First-principles data

H-transfer step from adsorbed SiH<sub>2</sub>CH<sub>3</sub> to the Ru(0001) surface, SiH<sub>2</sub>CH<sub>3</sub>* → SiHCH<sub>3</sub>* + H*
functional: optB88-vdW//rev-vdW-DF2
remark: not checked against measurements; a bond is so stretched that an adsorbate may be little more than its pieces
reaction energy with each species adsorbed separately: -0.13 eV

clean Si(001)-2×1, reaction C2H4(g) → C2H4* (addition to dangling bonds; one C atom bonds to each site) at neighbouring atoms of two dimers in one row (bare Si and bare Si), 2.36 nm² cell
functional: RPBE//r2SCAN+rVV10
remark: not checked against measurements; a state with two lone dangling bonds may have a lower, spin-polarized form
reaction energy ΔE, separated reactants → product: -1.32 eV

bare W(110), reaction Hthd → thd* + H* (by O-H scission; Hthd = 2,2,6,6-tetramethyl-3,5-heptanedione (enol)), 1.48 nm² cell
functional: r2SCAN+rVV10
remark: not checked against measurements
energy change from isolated reactants to adsorbed products, surface annealed: -4.64 eV

H-transfer step from adsorbed SiHF to the Rh(111) surface, SiHF* → SiF* + H*
functional: rev-vdW-DF2
remark: not checked against measurements
reaction energy with each species adsorbed separately: -0.93 eV

clean (111) surface of platinum, reaction MoO2Cl2 → MoO2Cl* + Cl* at a full inhibitor layer of ethanol (bound by EtOH → C2H5O* + ½ H2; 4.2 per nm²), simulation cell cross-section 1.67 nm²
functional: rev-vdW-DF2//r2SCAN+rVV10
remark: not checked against measurements; the inhibitors move aside, over an unknown barrier; the reference layer relaxed to a lower form
ΔE<sub>rxn</sub> (separated reactants → adsorbed products): -0.40 eV

amorphous SiO2 with 4.1 OH per nm², reaction [C2H3O2]* + Hf(MeCp)2Me(OMe) → Me* + [C2H3O2]Hf(MeCp)2(OMe) (Hf(MeCp)2Me(OMe) = methoxo(methyl)bis(methylcyclopentadienyl)hafnium) at a full inhibitor layer of acetic acid (bound by AcOH + OH* → C2H3O2* + H2O; 3.4 per nm²), 1.45 nm² cell
functional: HSE06-D3(BJ)//r2SCAN+rVV10
remark: not checked against measurements; one patch of a glass that a learned potential made; the separated products may be too high; the slab has a lower form
ΔE<sub>rxn</sub> (separated reactants → separated products): -0.59 eV

N,N'-dimethylacetamidinate (Me-amd) dissociation Al(Me-amd)(CH<sub>3</sub>)<sub>2</sub>* → Al(CH<sub>3</sub>)<sub>2</sub>* + Me-amd* on Al/Sc-terminated Al<sub>3</sub>Sc(111), Me-amd: N,N'-dimethylacetamidinate
functional: optB88-vdW//rev-vdW-DF2
remark: this method puts whole depositions too far uphill
reaction energy with each species adsorbed separately: -0.23 eV

reaction of adsorbed Ti(NH<sub>2</sub>)F<sub>4</sub> to give adsorbed Ti(HF)(NH)F<sub>3</sub> on a slab of TiN(100) terminated by N/Ti
functional: rev-vdW-DF2
remark: this method puts whole depositions too far uphill
reaction energy with each species adsorbed separately: 1.62 eV